{"compound": "In2GaP2Sb", "space_group": "P3m1", "system": "(11-20) surface, 4.3 Å film", "method": "DFT (PBE)", "E_vac − E_VBM [eV]": 5.24}
{"compound": "(100)-oriented ZrO₂ surface", "space_group": "C2/m", "system": "film 6.3 angstroms in thickness", "method": "DFT (LDA)", "E_vac − E_VBM [eV]": 7.71}
{"compound": "yellow TlI", "system": "freestanding sheet, 2 ML", "method": "rev-vdW-DF2", "E_vac − E_VBM [eV]": 5.27, "experiment": "TlI (Cmcm): ionisation energy = 5.6 eV (photoelectric emission)"}
{"compound": "MgSn₃O₄", "space_group": "Cm", "system": "freestanding sheet, thickness 1 layer", "method": "r²SCAN+D3(BJ)-ATM", "remark": "doubtful", "E_vac − E_VBM [eV]": 3.38}
{"compound": "(010)-oriented SnGe₅ surface", "space_group": "Imm2", "system": "film thickness: 6.2 Å, termination: H", "method": "WC", "E_vac − E_VBM [eV]": 4.30}
{"compound": "(110)-oriented β-Mg₂P₂O₇ surface", "space_group": "C2/m", "system": "film 15.0 angstroms in thickness", "method": "DFT (PBEsol)", "E_vac − E_VBM [eV]": 7.36}
{"compound": "(0001)-oriented InGaO₃ surface", "space_group": "R3̄", "system": "film 9.4 angstroms in thickness", "method": "DFT (PBE)", "E_vac − E_VBM [eV]": 6.35}
{"compound": "(0001)-oriented β-Si₃N₄ surface", "system": "film 4.4 angstroms in thickness", "method": "HSE06@PBE", "E_vac − E_VBM [eV]": 6.74}
{"compound": "(0001)-oriented Y₂O₃ surface", "space_group": "R3̄c", "system": "film 5.1 angstroms in thickness", "method": "DFT (PBE)", "E_vac − E_VBM [eV]": 3.36}
{"compound": "ScAlSe3", "space_group": "P3m1", "system": "sheet, 1 layer", "method": "rev-vdW-DF2", "remark": "doubtful", "E_vac − E_VBM [eV]": 4.57}
{"compound": "(112̄0)-oriented AlBN₂ surface", "space_group": "P3m1", "system": "film 10.0 angstroms in thickness", "method": "DFT (PBEsol)", "E_vac − E_VBM [eV]": 5.05}
{"compound": "(110)-oriented double perovskite Ba₂YNbO₆ surface", "system": "film 5.9 angstroms in thickness", "method": "DFT (PBEsol)", "E_vac − E_VBM [eV]": 5.07}